Calculated properties

Calculations on Cr substituting for Mo in WMoS2Se2 (P-6m2) (1 in 4) with PET-OMat-S+D3(BJ) (machine-learned potential) yield a substitutional energy of 0.8 eV.
With DFT (PBEsol), we obtain for a substitutional zinc impurity at the sodium site in rhombohedral sodium lanthanum oxide (NaLaO2) (No. 166) (substitution level 1/7) a substitutional energy of 2.7 eV.
With DFT (PBEsol), we obtain for a substitutional silver impurity at the zinc site in tetragonal BeO2Zn (No. 122) (substitution level 1/10) (remark: doubtful: it includes the strain energy of another functional's geometry) a substitutional energy of 4.0 eV.
Calculations on a substitutional phosphorus impurity at the tellurium site (site 4 of 5) in rhombohedral Mg2Te5Zn3 (No. 160) (substitution level 1/20) with DFT (PBEsol) yield a substitutional energy of 1.6 eV.
Calculations on Sb substituting for Ge in SnGeSi2O8 (Cmmm) (1 in 4) with SevenNet-l3i5+D3(BJ) (machine-learned potential) yield a substitutional energy of 1.7 eV.
With optB86b-vdW, we obtain for a substitutional arsenic impurity at the sulfur site in trigonal Pb3S2Se (No. 164) (substitution level 1/8) (remark: doubtful: it includes the strain energy of another functional's geometry) a substitutional energy of 1.8 eV.
Calculations on a substitutional gallium impurity at the iridium site in tetragonal Al4CuIr (No. 97) (substitution level 1/4) with PET-OMat-S (machine-learned potential) yield a substitutional energy of 2.3 eV.
Calculations on a substitutional tin impurity at the silicon site in tetragonal FeNb4Si (No. 124) (substitution level 1/4) with r²SCAN+rVV10 (remark: doubtful: it includes the strain energy of another functional's geometry) yield a substitutional energy of 2.0 eV.
With DFT (PBE), we obtain for a substitutional nitrogen impurity at the carbon site in rock-salt tantalum carbide (No. 225) (substitution level 1/16) (remark: doubtful) a substitutional energy of -0.8 eV.
With DFT (PBEsol), we obtain for a substitutional lithium impurity at the sodium site in orthorhombic sodium hydroxide (NaOH) (No. 57) (substitution level 1/8) a substitutional energy of -0.3 eV.
Calculations on a substitutional cobalt impurity at the silicon site (next to 1 Ge and 3 Si) in orthorhombic GeSi3 (No. 63) (substitution level 1/24) with PET-OMat-S (machine-learned potential) yield a substitutional energy of 1.8 eV.
With SevenNet-0 (machine-learned potential), we obtain for Hf substituting for In (site 1 of 2) in In2Ga2AlP5 (Cm) (1 in 6) a substitutional energy of -0.6 eV.